First-principles data

[SevenNet-0 (machine-learned potential)] hafnium zirconium aluminum carbide (HfZr2AlC4) (space group Pmmm, No. 47): bulk modulus K = 240 GPa
[PET-OMat-S (machine-learned potential)] cobalt nickel silicide (CoNiSi4) (space group P4/nmm, No. 129), Ge_Si defect (next to 2 Co, 2 Ni and 6 Si), 1 out of 32: energy of substitution = 0.58 eV
[PET-MAD-S 1.6 (machine-learned potential)] In3Al2As2Sb3 (space group Imm2): bulk modulus K = 52 GPa
[GGA-PBEsol] rock-salt RbF: lattice parameter a = 5.610 Å; vs expt.: a = 5.63 Å (NaCl structure, x-ray diffraction)